Computed values

Calculations on jadeite-type NaAlGe2O6 [C2/c] with HSE06 hybrid DFT yield a calculated bandgap energy of 5.37 eV.
Calculations on Sr$_{8}$H$_{8}$I$_{5}$Br$_{3}$ [Pm] with r2SCAN meta-GGA yield a density of 4.33 g cm⁻³, an energy relative to competing phases of 9 meV per atom and an atomisation energy per atom of 3.26 eV/atom.
Calculations on TlCsPo$_{4}$ [P4/mmm] (wavelength: 633, thickness: 10) with DFT (PBE) yield a CIELAB chroma of 20, a solar absorptance α$_{s}$ (flat surface) of 35 %, a visible light transmission (VLT) at 10 nm film thickness of 80 %, a hyperbolic window width ΔE of 2.45 eV and a reflectance difference between polarizations at 633 nm of 65 points.
With r2SCAN+rVV10, from the optical spectrum, we obtain for Pd$_{2}$NiTe$_{6}$ [P$\bar{3}$m1] (wavelength: 633, thickness: 10) an ω$_{p}$,intra of 4.96 eV.
With HSE06 hybrid DFT, we obtain for RbSbO$_{3}$ [Pm$\bar{3}$m] a density of 6.58 g cm⁻³.
Calculations on CaLiP [Pnma] with r2SCAN meta-GGA yield a clamped-ion permittivity ε$_{∞}$ computed with the r2SCAN functional of 7.30.
Calculations on GaMoO4 [C2/m] with r2SCAN+D4 yield a static relative permittivity of 41.9.
Calculations on KRuP [P4/nmm] with phonons alone in PBEsol, at 300 K yield an electron mean free path at room temperature of 14.3 nm.
With r2SCAN meta-GGA, we obtain for AgSbP$_{2}$Se$_{6}$ [P2$_{1}$] a formation energy per atom of -0.17 eV/atom.
With r2SCAN, for one domain at 0 K, we obtain for Li2SrSiS4 [I-42m] an unsigned longitudinal piezoelectric modulus d in the c direction of 0.0 pC/N.
Calculations on Au$_{2}$Sr$_{3}$ [R$\bar{3}$] (wavelength: 633, thickness: 10) with PBEsol, from the optical spectrum yield an ω$_{p}$,intra of 2.26 eV.
Calculations on NaB$_{2}$AsO$_{6}$ [R$\bar{3}$] with r2SCAN meta-GGA yield a formation energy per atom of -2.08 eV/atom.
With r2SCAN+rVV10, we obtain for InOBr [Pmmn] a minimum optical vibrational frequency of 50 1/cm, a wavenumber of the highest vibrational mode at the Brillouin zone center with TO–LO splitting of 631 1/cm and a total bandwidth of hyperbolic dispersion of 304 1/cm.
With r2SCAN+rVV10, we obtain for MoO$_{3}$ [Cc] a density of 3.77 g cm⁻³, an energy relative to competing phases of 33 meV per atom and an atomisation energy per atom of 5.70 eV/atom. Measurements on MoO3 (orthorhombic, Pnma) find a density of 4.69 g/cm³. Measurements on MoO3 (rhombic, Pnma) find a cohesive energy of 5.5367 eV per atom (0 K).
Calculations on BiAgCs$_{2}$Cl$_{6}$ double perovskite with DD-r2SCANH with spin-orbit coupling yield an offset of the lowest direct gap above the band gap computed with DD-r²SCANH of 0.50 eV.
With r2SCAN meta-GGA, we obtain for Cu$_{3}$K$_{3}$As$_{2}$ [R$\bar{3}$m] a density of 3.89 g cm⁻³, an energy relative to competing phases of -18 meV per atom and an atomisation energy per atom of 2.89 eV/atom.
Calculations on Pt$_{3}$RuCsP$_{2}$ [I4/mmm] with r2SCAN meta-GGA yield a net magnetization of 0.00 Bohr magnetons per atom.
Calculations on Bi$_{2}$GaLiK$_{2}$ [Ibam] with r2SCAN+rVV10 yield a volume of 31.3 Å³/atom.
With r2SCAN, of the electrons alone, we obtain for BiOBr2 [C2/m] a birefringence δ of 0.392 and a refractive index n of 2.321.
With DD-r2SCANH with spin-orbit coupling, we obtain for AuK$_{2}$Sb [Cmcm] an offset of the lowest direct gap above the band gap computed with DD-r²SCANH of 0.11 eV.
Calculations on Rb$_{4}$Cl [R$\bar{3}$m] with rev-vdW-DF2 yield a formation energy per atom of -0.80 eV/atom.
With r2SCAN+rVV10, we obtain for TlBO$_{2}$ [P2$_{1}$] a net magnetization of 0.00 Bohr magnetons per atom.
Calculations on MoNbN [P4/nmm] with optB86b-vdW yield a net magnetization of 0.00 Bohr magnetons per atom.
Calculations on SnBa$_{2}$ [Pnma] with HSE06 hybrid DFT yield a formation energy per atom of -0.71 eV/atom.